Formula	Functional	Remark	Result	experiment
I4/m Nb5Se4(110) on R-3c Al2O3(01-12), fit 2	r2SCAN+rVV10 with HSE06 band edges	this method failed a lab check: a barrier's change between two metals on one substrate	Schottky barrier to the conduction band 3.64 eV; Schottky barrier to the valence band 4.55 eV	-
rhombohedral Ni$_3$S$_2$(10$\bar{1}$1) deposited on tetragonal ZnGeP$_2$(101)	r2SCAN+rVV10 with HSE06 band edges	this method failed a lab check: a barrier's change between two metals on one substrate	Schottky barrier to the conduction band 1.25 eV; Schottky barrier to the valence band 0.621 eV	-
orthorhombic Nb$_3$B$_4$(001) deposited on orthorhombic LaScO$_3$(001)	r2SCAN+rVV10 with HSE06 band edges	this method failed a lab check: a barrier's change between two metals on one substrate	Schottky barrier to the conduction band 1.65 eV; Schottky barrier to the valence band 4.19 eV	-
hexagonal Zr$_5$Si$_3$(10$\bar{1}$0) deposited on tetragonal HgCdTe$_2$(100) [zincblende (110)]	r2SCAN+rVV10 with HSE06 band edges	this method failed a lab check: a barrier's change between two metals on one substrate	Schottky barrier to the conduction band -0.379 eV; Schottky barrier to the valence band 0.811 eV	-
Nd$_{0.6}$Al$_{0.4}$O$_{1.5}$ gate dielectric on GaN	r2SCAN with hybrid band edges	a learned potential made the glass; this method failed a lab check: barrier for electrons; 4f levels left out	ΔE$_c$ (insulator relative to the semiconductor) 1.80 eV	-
monolayer SnS on Sn(100)	r2SCAN+rVV10 with HSE06 band edges	this method failed a lab check: a barrier's change between two contacts, against spectra	Schottky barrier to the conduction band 0.862 eV; Schottky barrier to the valence band 1.28 eV	-
Ti(0001) on Sr-ended SrHfO3(101) (orthorhombic perovskite structure)	r2SCAN+rVV10 with HSE06 band edges	-	Schottky barrier to the conduction band 1.27 eV	-
H-phase Ti$_2$AlN(10$\bar{1}$0) deposited on orthorhombic GeS(100)	r2SCAN+rVV10 with HSE06 band edges	this method failed a lab check: a barrier's change between two metals on one substrate	Schottky barrier to the conduction band 0.466 eV; Schottky barrier to the valence band 1.22 eV	-
P-31c Ti3O(0001) on Fm-3m MgS(100)	r2SCAN+rVV10 with HSE06 band edges	this method failed a lab check: a barrier's change between two metals on one substrate	Schottky barrier to the conduction band 0.105 eV; Schottky barrier to the valence band 3.73 eV	-
hexagonal CrSb(0001) deposited on orthorhombic Ag$_5$SbS$_4$(110)	r2SCAN+rVV10 with HSE06 band edges	this method failed a lab check: a barrier's change between two metals on one substrate	Schottky barrier to the conduction band 0.865 eV; Schottky barrier to the valence band 0.615 eV	-
Au(111) on brookite-structured TiO$_2$(001)	r2SCAN+rVV10 with HSE06 band edges	-	Schottky barrier to the conduction band 0.967 eV	Au on TiO2: Schottky barrier for electrons = 1.1 eV (approximate)
PtGe$_2$ deposited on Cd$_2$SeTe(110)	r2SCAN with HSE06 band edges	this method failed a lab check: a barrier's change between two contacts on one III–V crystal; this method failed a lab check: a barrier's change between two nitrides or other such compounds on Si or Ge	Schottky barrier to the conduction band 0.0133 eV; Schottky barrier to the valence band 1.08 eV	-
tetragonal CuAl$_2$(101) deposited on hexagonal CdS(11$\bar{2}$0), coincidence cell 3	r2SCAN+rVV10 with HSE06 band edges	this method failed a lab check: a barrier's change between two metals on one substrate	Schottky barrier to the conduction band 0.164 eV; Schottky barrier to the valence band 2.03 eV	-
D03 Fe$_3$Si(100) deposited on orthorhombic AgCuS(010)	r2SCAN+rVV10 with HSE06 band edges	this method failed a lab check: a barrier's change between two metals on one substrate	Schottky barrier to the conduction band 0.458 eV; Schottky barrier to the valence band 0.671 eV	-
3C-Ag(111) deposited on orthorhombic InSbS$_3$(001)	r2SCAN+rVV10 with HSE06 band edges	this method failed a lab check: a barrier's change between two metals on one substrate	Schottky barrier to the conduction band 0.269 eV; Schottky barrier to the valence band 1.88 eV	-
Fm-3m TiN(100) on Fm-3m K2Se(110)	r2SCAN+rVV10 with HSE06 band edges	this method failed a lab check: a barrier's change between two metals on one substrate	Schottky barrier to the conduction band 0.373 eV; Schottky barrier to the valence band 2.59 eV	-